DFT results

Within transition-state theory on HSE06-D3(BJ)//r2SCAN+rVV10, the ligand transfer F* + SiHCl(CH3)2 → Cl* + SiHF(CH3)2, which hands Cl to a top Si atom (originally bonded to 3 O and 1 F) on (101) surface of α-cristobalite SiO2 with 4.9 F/nm² (1.63 nm² cell) (remark: r2SCAN+rVV10 missed its lab check on barriers) is found to have a log10(rate/s⁻¹) per free site, from the gas at 1 Torr and 150 °C of -17.8, a log10(rate/s⁻¹) per free site, from the gas at 1 Torr and 250 °C of -14.2, a log10(rate/s⁻¹) per free site, from the gas at 1 Torr and 350 °C of -11.8, a log10 of the first-order rate constant in s⁻¹ for reaction of the adsorbed reactant at 150 °C of -11.1, a log10 of the first-order rate constant in s⁻¹ for reaction of the adsorbed reactant at 250 °C of -6.7 and a log10 of the first-order rate constant in s⁻¹ for reaction of the adsorbed reactant at 350 °C of -3.8.
Within r2SCAN with semicore states, a Zn atom (bonded to 4 O at 1.93 to 2.07 Å) in amorphous InGaZnO4 (defect-free, quenched sample 6) (remark: such values missed their lab check; a learned potential made the glass) is found to have a QCC C_Q for Zn-67 of 20.1 MHz.